DFT results

Q: What does LAK ΔSCF on r2SCAN geometries give for the metal atom (of those within 4 Å) whose 1s level changes most at interstitial H (charge +1) in amorphous 3:2:1 indium-gallium-zinc oxide (remark: not checked against measurements; a learned potential made the glass; some sites include a lasting rearrangement of the glass)?
A: The 1σ scatter in ΔE_B(Ga 2p) over 16 sites where the atom is Ga is 0.24 eV, the 1σ scatter in ΔE_B(In 3d) over 12 sites where the atom is In is 0.27 eV and the 1σ scatter in ΔE_B(Zn 2p) over 4 sites where the atom is Zn is 0.21 eV.